formula, space group, case, functional, calculated energy band gap [eV]
InGa₂TeSe₂, Cm, "2D sheet, 2-layer stack", r²SCAN+D3(BJ)-ATM, 1.43